{"compound": "rhombohedral Ir3Zn", "space_group": "R-3m", "method": "DFT-r2SCAN", "average volume per atom [Å^3/atom]": 14.0}
{"compound": "(100) orthorhombic In2O3 surface", "space_group": "Pbcn", "method": "HSE06, as a correction to r²SCAN+rVV10", "remark": "about 1.4 eV more on a face of like energy", "IP (HSE06) [eV]": 6.96, "electron affinity (EA) from the HSE06 hybrid functional [eV]": 4.43, "experiment": "In2O3 (Ia-3): ionisation energy 8.15 eV, electron affinity 4.5 eV"}